{"compound": "Nb3PtN", "space_group": "#47", "method": "optB86b-vdW", "electronic DOS in a window of about ±0.2 eV centered on the Fermi energy [states/eV per atom]": 0.771}